We ran optB88-vdW//r²SCAN+rVV10 on the reaction Ru(dmbd)(CO)3 → Ru(dmbd)(CO)2* + CO* (Ru(dmbd)(CO)3 = tricarbonyl(2,3-dimethylbutadiene)ruthenium) at a full inhibitor layer of butylphosphonic acid (bound by BuPO3H2 → PC4H10O3* + ½ H2; 5.4 per nm²), less one molecule per cell, on clean Cu(111) surface (in-plane cell area 1.48 nm²) (remark: not checked against measurements; the inhibitors move aside, over an unknown barrier; the reference layer relaxed to a lower form) and found that its adsorbed-product state energy with respect to the isolated reactants is 1.37 eV. When the dissociation of an adsorbed C6 chain into CCCC* and C2* on the Ru(0001) surface (chain-C6: a chain of bare carbon atoms) is calculated with RPBE//rev-vdW-DF2 (remark: not checked against measurements), the ΔEr (each adsorbed species calculated separately) is -0.03 eV. We ran rev-vdW-DF2 on the reaction Ir(EtCp)(chd)* → Ir(EtCp)* + chd* on Ir(211) (chd: 1,3-cyclohexadiene) (remark: this method puts whole depositions too far uphill) and found that its ΔEr (each adsorbed species calculated separately) is -1.54 eV. We ran rev-vdW-DF2 on the dissociation of adsorbed CH2NH2 into adsorbed CH2NH and H on Mo(321) (remark: not checked against measurements) and found that its ΔEr (each adsorbed species calculated separately) is -0.77 eV. We ran r²SCAN+rVV10 on the reaction Mo(C6H6)2 → Mo(C6H6)* + C6H6 on amorphous Ta2O5 with 4.7 OH per nm² (1.27 nm² cell) (remark: not checked against measurements; a structure isn't fully relaxed; one patch of a glass that a learned potential made; the slab has a lower form) and found that its ΔEr for non-interacting reactants going to non-interacting products is 1.71 eV and its ΔE, separated reactants → separated products, annealed surface is 1.21 eV. We ran r²SCAN+rVV10//rev-vdW-DF2 on the reaction Al(C2H5)2(acac)* → Al(C2H5)(acac)* + C2H5* on Al/Ir-terminated IrAl(110) (acac: acetylacetonate) (remark: this method puts whole depositions too far uphill; a bond is so stretched that an adsorbate may be little more than its pieces) and found that its ΔEr (each adsorbed species calculated separately) is -0.71 eV. When the reaction MoO2Cl2 → MoO2Cl* + Cl* (dissociative adsorption) on unpassivated AlN(10-10) surface (in-plane supercell area 0.93 nm²) is calculated with rev-vdW-DF2//r²SCAN+rVV10 (remark: not checked against measurements), the energy change on going from the separated reactants to the product is -4.29 eV. When the reaction CH2CC* → CHCC* + H* on Ni-terminated δ-Ni2Si(100) (axes b < a < c) is calculated with rev-vdW-DF2 (remark: not checked against measurements), the ΔEr (each adsorbed species calculated separately) is 0.40 eV. When the reaction SiH2I2 → SiH2I* + I* at a full inhibitor layer of butanethiol (bound by BuSH → C4H9* + S* + ½ H2; 2.7 per nm²) on clean W(110) surface (in-plane cell area 1.48 nm²) is calculated with optB88-vdW//r²SCAN+rVV10 (remark: not checked against measurements; other bonds change too; the inhibitors move aside, over an unknown barrier), the adsorbed-product state energy with respect to the isolated reactants is -2.85 eV. When the fragmentation of surface-bound SiH2N(C(CH3)(NCH(CH3)2))(CH(CH3)2) into the adsorbates N,N'-diisopropylacetamidinate and SiH2 on the cobalt/silicon-terminated (110) face of CoSi2 (iPr-amd: N,N'-diisopropylacetamidinate) is calculated with RPBE//rev-vdW-DF2 (remark: not checked against measurements), the ΔEr (each adsorbed species calculated separately) is -0.42 eV. We ran rev-vdW-DF2 on the reaction CH2CN* → CH2* + CN* on Si-terminated TaSi2(10-12) (remark: not checked against measurements; the surface itself rearranges) and found that its ΔEr (each adsorbed species calculated separately) is 0.05 eV. We ran ωB97M-V//r²SCAN+rVV10 with a CCSD(T) cluster correction on the reaction N-SiH2Cl* + N2H4 → N-SiH2(NHNH2)* + HCl (co-reactant's ligand exchange; following N-H* + SiH2Cl2 → N-SiH2Cl* + HCl; the grafted Si is bonded to one NH of the surface) on β-Si3N4(0001) surface with 6.0 NH2/nm² and 6.0 NH/nm² (in-plane supercell area 1.50 nm²) (remark: not checked against measurements; other bonds change too) and found that its energy change on going from the separated reactants to the separated products is 0.43 eV, its reaction energy to the adsorbed product state, referenced to the separated reactants, before desorption is -0.45 eV and its desorption energy of the gas-phase product is 0.88 eV. We ran optB88-vdW//rev-vdW-DF2 on the reaction SiF2N(CH3)2* → N(CH3)2* + SiF2* on Si-terminated hexagonal MoSi2(10-11) (remark: not checked against measurements) and found that its ΔEr (each adsorbed species calculated separately) is 0.11 eV. When the CH2C(CH2)C(CH)CH* → CH2C(CH2)CCH* + CH* step on ruthenium/silicon-terminated CsCl-type RuSi(110) is calculated with r²SCAN+rVV10//rev-vdW-DF2 (remark: not checked against measurements; the surface itself rearranges), the ΔEr (each adsorbed species calculated separately) is 0.61 eV. We ran optB88-vdW//rev-vdW-DF2 on the decomposition of adsorbed SiCl2OC(CH3)(CHC(CH3)(O)) to adsorbed acetylacetonate and adsorbed SiCl2 on the silicon-terminated (011) surface of IrSi (indexed with b < a < c) (acac: acetylacetonate) (remark: not checked against measurements) and found that its ΔEr (each adsorbed species calculated separately) is -0.01 eV. We ran r²SCAN+rVV10 on the reaction NMe2* → MeN=CH2* + H* (ligand's decomposition on a metal; following HNMe2 → NMe2* + H) on Rh(111) clean surface (in-plane supercell area 0.99 nm²) (remark: not checked against measurements; r2SCAN+rVV10's magnetism here may be an artefact) and found that its reaction energy (ΔE_rxn) is -0.31 eV. We ran ωB97M-V//r²SCAN+rVV10 on the reaction O-H* + IiPr → O* and (IiPr·H)* (IiPr = 1,3-diisopropylimidazol-2-ylidene) on amorphous SiO2 film surface with an areal OH density of 4.1/nm² (in-plane cell area 1.45 nm²) (remark: not checked against measurements; one patch of a glass that a learned potential made; the reference surface relaxed to a lower form; the slab has a lower form) and found that its adsorbed-product state energy with respect to the isolated reactants is -2.36 eV. We ran r²SCAN+rVV10//rev-vdW-DF2 on the reaction Al(N(CH3)2)2(Cp)* → Al(N(CH3)2)(Cp)* + N(CH3)2* on Al/Rh-terminated RhAl(110) (remark: this method puts whole depositions too far uphill) and found that its ΔEr (each adsorbed species calculated separately) is 0.21 eV. We ran rev-vdW-DF2//r²SCAN+rVV10 on the reaction Ru(tmm)(CO)3 → Ru(tmm)(CO)2* + CO* (Ru(tmm)(CO)3 = tricarbonyl(trimethylenemethane)ruthenium) at a full inhibitor layer of acetic acid (bound by AcOH → C2H3O2* + ½ H2; 6.8 per nm²), less one molecule per cell, on clean Co(0001) surface (in-plane cell area 1.47 nm²) (remark: not checked against measurements; a spectator ligand has slipped on or left its metal; other bonds change too; the inhibitors move aside, over an unknown barrier) and found that its adsorbed-product state energy with respect to the isolated reactants is 0.85 eV. We ran HSE06-D3(BJ)//r²SCAN+rVV10 on the reaction Cl* + H* → HCl(g) (recombinative desorption) at neighbouring atoms of two dimers in one row (Ge-Cl and Ge-H) on clean Si(001)-(2×1) apart from the reaction site (in-plane supercell area 2.36 nm²) (remark: not checked against measurements; a state with two lone dangling bonds may have a lower, spin-polarized form) and found that its E_rxn to fully separated products is 1.77 eV, its ΔE(ads. products), pre-desorption reaction energy is 1.34 eV and its desorption energy of the gas-phase product is 0.42 eV. We ran HSE06-D3(BJ)//r²SCAN+rVV10 on the reaction O-H* + Ru(PhEt)(Et-chd) → O-Ru(Et-chd)(PhEt·H)* (Ru(PhEt)(Et-chd) = (1-ethyl-1,4-cyclohexadiene)(ethylbenzene)ruthenium) on hydroxylated (-111) surface of monoclinic ZrO2, with 4.5 bridging OH groups per nm² (in-plane cell area 1.33 nm²) (remark: not checked against measurements) and found that its adsorbed-product state energy with respect to the isolated reactants is -0.20 eV. When the formation of MoO2(NH2)* and HCl* from MoO2(NH2)Cl* and H* on the (001) facet of β-Mo2N terminated by both molybdenum and nitrogen is calculated with r²SCAN+rVV10//rev-vdW-DF2 (remark: this method puts whole depositions too far uphill), the ΔEr (each adsorbed species calculated separately) is 2.64 eV. When the etch step *TiCl + HCl(g) → *TiCl-Cl + H (on 1 O) (HCl splitting its H-Cl bond) on (110)-oriented rutile TiO2 whose chlorinated surface holds 2.6 terminal and 2.6 bridging Cl ligands per square nanometre (1.15 nm² slab cell) is calculated with r²SCAN+rVV10 (remark: not checked against measurements; includes the strain of a crowded layer; other bonds change too; sensitive to the slab's thickness; the product isn't quite the equation's), the energy change from the separated reactants to the product is -1.07 eV. We ran rev-vdW-DF2 on the reaction Ti(NH)F2* → TiNF2* + H* on N/Ti-terminated TiN(100) (remark: this method puts whole depositions too far uphill) and found that its ΔEr (each adsorbed species calculated separately) is 0.72 eV.